Computed values

We ran r²SCAN on a (110) film of VIr$_{8}$ (~11 Å thick ({100} of the parent cubic lattice), outermost Ir replaced by Co) (remark: doubtful) and found that its mean density of states in a window of roughly ±0.2 eV centred on E$_{F}$ is 0.774 states/eV per atom, its spin polarization around the Fermi energy is -6.42 % and its max. atomic spin moment m$_{s}$ is 2.105 μ_B.

We ran HSE06 on a (001) film of Y$_{2}$PtSi (about 7 Å thick, orientation given in the ordered crystal's axes, with lanthanum in place of the outermost yttrium) and found that its mean density of states in a window of roughly ±0.2 eV centred on E$_{F}$ is 0.196 states/eV per atom.

When the (10$\bar{1}$0) face of Hf$_{2}$TiAl$_{3}$ (P6$_{3}$/mmc, No. 194) (9.2 Å thick) is calculated with r2SCAN+SOC, the mean density of states in a window of roughly ±0.2 eV centred on E$_{F}$ is 0.907 states/eV per atom.

We ran r2SCAN+SOC on the (110) surface of SrY4Rh5 (P4/mmm) (9.6 Å film) (remark: doubtful) and found that its mean density of states in a window of roughly ±0.2 eV centred on E$_{F}$ is 0.600 states/eV per atom.

When the (001) face of Ba$_{3}$Ga$_{2}$Si$_{4}$ (C2/m, No. 12) (8.8 Å thick) is calculated with PBEsol, the mean density of states in a window of roughly ±0.2 eV centred on E$_{F}$ is 0.287 states/eV per atom.

When the (010) face of Fe$_{2}$Pt$_{2}$PdNi (Cm, No. 8) (7.6 Å thick) is calculated with r²SCAN, the mean density of states in a window of roughly ±0.2 eV centred on E$_{F}$ is 0.724 states/eV per atom, the spin polarization around the Fermi energy is -68.45 % and the max. atomic spin moment m$_{s}$ is 3.515 μ_B.

When the (001) face of Ba$_{3}$Ca$_{4}$ (I4/mmm, No. 139) (15.5 Å thick) is calculated with PBEsol, the mean density of states in a window of roughly ±0.2 eV centred on E$_{F}$ is 1.624 states/eV per atom.

When the (110) face of Mg$_{3}$Zn$_{2}$Sn (P4/mmm, No. 123) (9.4 Å thick) is calculated with PBEsol, the mean density of states in a window of roughly ±0.2 eV centred on E$_{F}$ is 0.375 states/eV per atom.

When PtSi (I4/mcm) is calculated with PBEsol, the mean density of states in a window of roughly ±0.2 eV centred on E$_{F}$ is 0.183 states/eV per atom.

When the (11$\bar{2}$0) face of FeCo$_{2}$Ni$_{2}$ (R3m, No. 160) (7.4 Å thick) is calculated with PBEsol, the mean density of states in a window of roughly ±0.2 eV centred on E$_{F}$ is 1.278 states/eV per atom, the spin polarization around the Fermi energy is -70.84 % and the max. atomic spin moment m$_{s}$ is 2.920 μ_B.

When the (010) face of Sc$_{2}$Pt$_{2}$Ga$_{3}$Al (Cm, No. 8) (10.5 Å thick) is calculated with optB88-vdW, the mean density of states in a window of roughly ±0.2 eV centred on E$_{F}$ is 0.524 states/eV per atom.

When a (001) film of ScPdIn$_{2}$ (about 11 Å thick, orientation given in the ordered crystal's axes, with aluminum in place of the outermost indium) is calculated with PBEsol, the mean density of states in a window of roughly ±0.2 eV centred on E$_{F}$ is 0.633 states/eV per atom.

When the (100) face of TiNbO$_{4}$ (Pmma, No. 51) (5.8 Å thick) is calculated with N12, the mean density of states in a window of roughly ±0.2 eV centred on E$_{F}$ is 0.421 states/eV per atom, the spin polarization around the Fermi energy is 43.90 % and the max. atomic spin moment m$_{s}$ is 0.271 μ_B.

When the (100) surface of MgZrRh (P4/nmm) (9.7 Å film) is calculated with HSE06, the mean density of states in a window of roughly ±0.2 eV centred on E$_{F}$ is 0.435 states/eV per atom.

When the (001) face of Ag$_{3}$In (Pmmn, No. 59) (15.3 Å thick) is calculated with r²SCAN, the mean density of states in a window of roughly ±0.2 eV centred on E$_{F}$ is 0.262 states/eV per atom.

When the (010) face of HfRuSi (Pnma, No. 62) (8.1 Å thick) is calculated with HSEsol, the mean density of states in a window of roughly ±0.2 eV centred on E$_{F}$ is 0.500 states/eV per atom.

When the (10$\bar{1}$0) face of Ag$_{3}$ZnAl$_{6}$ (P$\bar{3}$m1, No. 164) (5.1 Å thick) is calculated with HSE06, the mean density of states in a window of roughly ±0.2 eV centred on E$_{F}$ is 0.266 states/eV per atom.

When a (100) film of Sc2Co2Zn (about 10 Å thick (on the ordered crystal's own axes), with Ni for the outermost Co) is calculated with PBEsol, the mean density of states in a window of roughly ±0.2 eV centred on E$_{F}$ is 0.831 states/eV per atom.

We ran r²SCAN on a (101) film of LaSc$_{5}$Zn$_{4}$ (about 10 Å thick, orientation given in the ordered crystal's axes, with magnesium in place of the outermost scandium) and found that its mean density of states in a window of roughly ±0.2 eV centred on E$_{F}$ is 0.927 states/eV per atom.

We ran optB88-vdW on the (110) face of Ca$_{2}$PtPd (Fm$\bar{3}$m, No. 225) (9.7 Å thick) (remark: doubtful) and found that its mean density of states in a window of roughly ±0.2 eV centred on E$_{F}$ is 0.345 states/eV per atom.

We ran r2SCAN+SOC on the (100) face of MgLaRhGe$_{2}$ (I$\bar{4}$m2, No. 119) (8.3 Å thick) and found that its mean density of states in a window of roughly ±0.2 eV centred on E$_{F}$ is 0.535 states/eV per atom.

We ran HISS on V$_{3}$Ru$_{4}$Zn (R$\bar{3}$m, No. 166) and found that its mean density of states in a window of roughly ±0.2 eV centred on E$_{F}$ is 0.403 states/eV per atom.

We ran r2SCAN+rVV10 on Ta3Nb2C5 (Immm) and found that its mean density of states in a window of roughly ±0.2 eV centred on E$_{F}$ is 0.316 states/eV per atom.

When a (001) film of Ir$_{6}$NiGa$_{5}$ (~13 Å thick ({110} of the parent cubic lattice), outermost Ga replaced by Cd) is calculated with r²SCAN, the mean density of states in a window of roughly ±0.2 eV centred on E$_{F}$ is 0.447 states/eV per atom, the spin polarization around the Fermi energy is -20.72 % and the max. atomic spin moment m$_{s}$ is 1.000 μ_B.